Computed values

Q: What does r²SCAN give for diffusion of the pair of substitutional Mn and a vacancy on Al sites along the (112)[1-10] symmetric tilt grain boundary in θ-CuAl2 (remark: not checked against measurements; the defect's lowest form includes an antisite, and might come apart)?
A: The segregation energy relative to the same defect in bulk CuAl$_{2}$ (negative = favourable) is -1.03 eV.